Computed values

With r2SCAN + spin-orbit coupling, we obtain for hole transport in Ca$_{4}$MgS$_{5}$ (Immm, orthorhombic) a Seebeck coefficient at 900 K (doping 1e+18 per cm³) of 707 μV/K, a Seebeck coefficient at 900 K (doping 1e+19 per cm³) of 509 μV/K, a Seebeck coefficient at 900 K (doping 1e+20 per cm³) of 315 μV/K and a Seebeck coefficient at 900 K (doping 1e+21 per cm³) of 139 μV/K.
With PBEsol + spin-orbit coupling, we obtain for BiNiSe (P213) a phonon energy below which half of the resistivity at 77 K lies of 11 meV.
Calculations on hole transport in YBiO$_{4}$ (P2/c, monoclinic) with HSE06 + spin-orbit coupling yield a Seebeck coefficient at 900 K (doping 1e+18 per cm³) of 833 μV/K, a Seebeck coefficient at 900 K (doping 1e+19 per cm³) of 635 μV/K, a Seebeck coefficient at 900 K (doping 1e+20 per cm³) of 438 μV/K and a Seebeck coefficient at 900 K (doping 1e+21 per cm³) of 250 μV/K.
Calculations on B2S2O9 (C2) with r2SCAN+rVV10 yield a percent change of axes for 1 percent of volume (a) of 0.04, a percent change of axes for 1 percent of volume (b) of 0.19 and a percent change of axes for 1 percent of volume (c) of 0.75.
With r2SCAN meta-GGA, we obtain for PtSc6O12 (R-3) (at 600 K) a lattice thermal conductivity (a) of 2.2 W/(m K), a lattice thermal conductivity (b) of 2.2 W/(m K) and a lattice thermal conductivity (c) of 2.5 W/(m K).
With HSE06 + spin-orbit coupling, we obtain for hole transport in Sr$_{3}$Si$_{2}$As$_{4}$ (C2/c, monoclinic) a highest power factor over relaxation time (300 K) of 12 ×10¹⁰ W/(m K² s), a highest power factor over relaxation time (600 K) of 22 ×10¹⁰ W/(m K² s) and a highest power factor over relaxation time (900 K) of 27 ×10¹⁰ W/(m K² s).
With HSE06 + spin-orbit coupling, we obtain for holes in NaInS2 (R-3m) a Seebeck coefficient at 600 K (doping 1e+18 per cm³) of 775 μV/K, a Seebeck coefficient at 600 K (doping 1e+19 per cm³) of 577 μV/K, a Seebeck coefficient at 600 K (doping 1e+20 per cm³) of 379 μV/K and a Seebeck coefficient at 600 K (doping 1e+21 per cm³) of 188 μV/K.
With HSE06 + spin-orbit coupling, we obtain for electrons in Ba2H3Br (P-3m1) a Seebeck coefficient at 300 K (doping 1e+18 per cm³) of -522 μV/K, a Seebeck coefficient at 300 K (doping 1e+19 per cm³) of -326 μV/K, a Seebeck coefficient at 300 K (doping 1e+20 per cm³) of -146 μV/K and a Seebeck coefficient at 300 K (doping 1e+21 per cm³) of -54 μV/K.